According to r2SCAN on r2SCAN+rVV10 geometries, a surface Hf atom (bonded to 6 O, and to Cl of the adsorbate; 1.6 Å below the adsorbate-free surface's top heavy atom; one of 2 alike) beside reacted SOCl2 (split into ClOS (on Hf and O) and Cl (on Hf)) on hydroxylated monoclinic HfO2(-111), with 2.3 terminal OH and 2.3 bridging OH per nm² (coverage 0.76 per nm²) (remark: other products may be lower) has a Bader charge on Hf in the ground state of 2.65 e and a Bader charge on Hf in the core-hole state, including the charge of the hole of 2.79 e.